Within PBEsol, intermetallic IrRhCo2 (space group #166) is found to have a density of states within about 0.2 eV of the Fermi level of 1.482 states/eV per atom, a mean Fermi velocity of 3.400 10⁵ m/s, a spin polarisation near the Fermi level of -17.43 % and a largest spin moment on one atom of 1.714 μB.

Within PBEsol, intermetallic Ir3Ag (space group #65) is found to have a volume of 14.6 Å³ per atom.